Simulation summary

With TASK, we obtain for a missing C atom near the SiO2/4H-SiC(11-20) interface (5.3 Å past interface 1 into 4H-SiC, position bonded to 4 silicon atoms) (remark: one site in one model; a metastable level in HSE06; the same calculation in HSE06 missed its lab check) a defect level (0/-1) above E_V of 4H-SiC of 2.64 eV and a defect level (-1/-2) above E_V of 4H-SiC of 2.48 eV.
Calculations on a near-interface oxygen vacancy at Al2O3/4H-SiC(0001) (0.8 Å into the amorphous Al2O3 from interface 1, the Si face (0001) of 4H-SiC against Al2O3) with TASK (remark: one site in one model; a metastable level in HSE06; includes a wider rearrangement of the stack; the same calculation in HSE06 missed its lab check) yield a defect level (+1/0) above E_V of 4H-SiC of 0.73 eV.